First-principles data

* TaSe2 (P-6m2), Ga substituting for Ta (site 1 of 3), 25% Ga: HSE06+D3(BJ) density of states N(E) averaged over approximately E$_{F}$ ± 0.4 eV 0.526 states/eV per atom
* Ta$_{5}$Mo$_{4}$Pt (P4/mmm): EAM (force field) bulk modulus 209 GPa
* NiAg$_{2}$Cu$_{4}$ (I4mm), (100) facet, 6.9 Å thick: HSE06 calculated energy band gap 0.00 eV
* Ca$_{3}$Hf$_{2}$TaN$_{6}$ (C2/m), (100) facet, 20.8 Å thick: HSE06 density of states N(E) averaged over approximately E$_{F}$ ± 0.2 eV 0.129 states/eV per atom
* stannite Cu$_{2}$HgGeTe$_{4}$ (I$\bar{4}$2m), Zn dopant on a Hg site (Zn$_{\mathrm{Hg}}$), 1/4 substitution: HSE06 calculated maximum bandgap in the neighbourhood of the Fermi energy 0.289 eV, calculated energy gap between occupied and unoccupied states 0.289 eV
* wolframite-type scandium orthotantalate, Re dopant on a Ta site (Re$_{\mathrm{Ta}}$), 1/4 substitution: r2SCAN+D3(BJ)-ATM (remark: doubtful: differences from other cells or methods may come from unequal k-meshes, smearings or other settings) largest single-site spin moment (m$_{max}$) 1.026 μB
* PtCuAl3 (P3m1): PBEsol bulk modulus 135 GPa
* Bi$_{3}$GaO$_{6}$ (P2$_{1}$/c), (001) facet, 4.1 Å thick: HISS+SOC (remark: doubtful: the cell's symmetry or starting geometry may have kept it from a lower structure) calculated energy band gap 2.68 eV
* Zr$_{11}$TiPdIn$_{3}$ (P4mm): r2SCAN+SOC density of states N(E) averaged over approximately E$_{F}$ ± 0.4 eV 1.010 states/eV per atom
* InSb (indium monoantimonide) (P3m1), Sc dopant on an In site (Sc$_{\mathrm{In}}$), 1/18 substitution: MACE-MPA-0 (machine-learned potential) substitutional energy -0.39 eV
* RbHg$_{2}$ScTe$_{4}$ (I222): HSE06 a 7.313 angstrom, unit-cell parameter b 9.203 angstrom, c-axis length 9.721 angstrom, mass density 5.290 g/cc, avg. NN distance r$_{NN}$ 2.838 angstrom, mean nearest-neighbour (NN) distance of scandium for a coordination number of 4 2.811 angstrom
* Na$_{2}$SrSnCl$_{6}$ (R3), Ca dopant on a Na site (Ca$_{\mathrm{Na}}$) (site 1 of 2), 1/8 substitution: B1WC total spin moment m$_{s}$ of the cell 1 μB
* PdPtAs$_{4}$ (P2$_{1}$/c): r2SCAN density of states N(E) averaged over approximately E$_{F}$ ± 0.4 eV 0.124 states/eV per atom
* Sc$_{5}$Co (C2/m), (100) facet, 15.2 Å thick: r2SCAN density of states N(E) averaged over approximately E$_{F}$ ± 0.2 eV 1.271 states/eV per atom
* Pt$_{3}$S$_{2}$Te$_{3}$Se, two-dimensional crystal: PBEsol calculated energy band gap 0.48 eV
* K$_{4}$Pt$_{2}$TeSe$_{3}$ (Cm): MS-PBEl (remark: doubtful) electron effective mass 0.49 mₑ
* ordered Sn$_{0.5}$Ge$_{0.5}$ (Pmma), (001) facet, H-terminated 6.2 Å slab: r2SCAN surface formation energy with respect to the bulk and H$_{2}$ molecules 0.853 J/m2
* Mg$_{5}$Au$_{6}$Ga (C2/m): HSE03 (remark: doubtful) density of states N(E) averaged over approximately E$_{F}$ ± 0.4 eV 0.287 states/eV per atom
* Ge$_{4}$Si$_{7}$C (R3), neutral Si-site vacancy (V$_{\mathrm{Si}}$) (site 2 of 5), 24-atom simulation cell: r2SCAN (remark: doubtful: the moment doesn't fit the electron count, so bands are partly filled on this k-mesh) total spin moment m$_{s}$ of the cell 0.703 μB, largest single-site spin moment (m$_{max}$) 0.222 μB
* ScHfIrPd (F$\bar{4}$3m), (110) facet, 6.9 Å thick: r2SCAN+SOC density of states N(E) averaged over approximately E$_{F}$ ± 0.2 eV 0.692 states/eV per atom
* Ta$_{2}$Mo$_{3}$ (P4/mmm), (110) facet, 9.0 Å thick: LDA work function Φ 4.44 eV
* ordered KI$_{0.25}$Cl$_{0.75}$ (Pm$\bar{3}$m): r2SCAN electron effective mass 0.42 mₑ
* 2H delafossite copper aluminum dioxide, Se dopant on an Al site (Se$_{\mathrm{Al}}$), 1/8 substitution: PBEsol (remark: doubtful) substitutional energy 9.71 eV
* HgB$_{2}$SnO$_{6}$ (R$\bar{3}$): GW (G₀W₀@r2SCAN) calculated maximum bandgap in the neighbourhood of the Fermi energy 3.767 eV, calculated energy gap between occupied and unoccupied states 3.767 eV
* ordered RuGe$_{0.5}$Si$_{0.5}$ (P2$_{1}$), (001) facet, 9.5 Å thick: PET-MAD-S 1.6 (machine-learned potential) surface energy γ 2.34 J/m2
* Hf$_{2}$VN$_{3}$ (P$\bar{3}$m1): r2SCAN (remark: doubtful) density of states N(E) averaged over approximately E$_{F}$ ± 0.4 eV 0.522 states/eV per atom
* Y2ZrRh3 (P-3m1), (10-10) surface, 4.1 Å film: PBEsol density of states N(E) averaged over approximately E$_{F}$ ± 0.2 eV 1.014 states/eV per atom
* TiTaMoRu (F$\bar{4}$3m): r2SCAN+D3(BJ)-ATM density of states N(E) averaged over approximately E$_{F}$ ± 0.4 eV 0.652 states/eV per atom
* Ti$_{8}$SiGeC$_{4}$S$_{2}$ (Imm2): LDA density of states N(E) averaged over approximately E$_{F}$ ± 0.4 eV 0.373 states/eV per atom
* Ta$_{2}$NbFe$_{9}$ (R$\bar{3}$m), neutral Fe-site vacancy (V$_{\mathrm{Fe}}$) (site 2 of 3), 36-atom host supercell, chemical potentials taken from the elemental phases: PBEsol ΔE$_{f}$ 1.99 eV
* Mg$_{3}$V$_{2}$O$_{8}$ (magnesium orthovanadate) (Cmce), Br dopant on an O site (Br$_{\mathrm{O}}$) (site 1 of 3), 1/16 substitution: MS-PBEl total spin moment m$_{s}$ of the cell 1 μB, largest single-site spin moment (m$_{max}$) 0.922 μB
* In$_{7}$NP$_{3}$As$_{3}$ (Imm2), neutral In-site vacancy (V$_{\mathrm{In}}$) (site 6 of 7), 28-atom simulation cell: sX-LDA (remark: doubtful: the moment doesn't fit the electron count, so bands are partly filled on this k-mesh) calculated energy gap between occupied and unoccupied states 0.000 eV, total spin moment m$_{s}$ of the cell 2 μB, largest single-site spin moment (m$_{max}$) 0.812 μB